hexagonal La<sub>2</sub>O<sub>3</sub>, nickel incorporated on the lanthanum sublattice, charge -2, spin 1/2, about C1 symmetry, nucleus: La with 7 O at 2.37 to 2.74 Å and 1 Ni at 3.00 Å, 3.0 Å from the atom with the most spin
functional: HSE06
remark: hardly checked against measurements for such a metal; the isotropic part lacks core polarization
smallest-magnitude principal value of the HFC tensor A(¹³⁹La): -5.49 MHz
middle eigenvalue of the ¹³⁹La hyperfine interaction tensor (ordered by absolute value): -5.83 MHz
¹³⁹La A-tensor principal component (largest in magnitude): -7.74 MHz

HfZrO<sub>4</sub> [Pc], lanthanum incorporated on the hafnium sublattice paired with an oxygen-site vacancy, polar orthorhombic phase, Hf and Zr in alternate (001) planes, charge 0, spin 1/2, on the O site with 2 Hf and 1 Zr at a mean 2.11 Å, about C1 symmetry, nucleus: La with 7 O at 2.30 to 2.82 Å, part of the defect, 3.7 Å from the atom with the most spin
functional: HSE06
remark: the isotropic part lacks core polarization
smallest-magnitude principal value of the HFC tensor A(¹³⁹La): 324 MHz
middle eigenvalue of the ¹³⁹La hyperfine interaction tensor (ordered by absolute value): 327 MHz
¹³⁹La A-tensor principal component (largest in magnitude): 452 MHz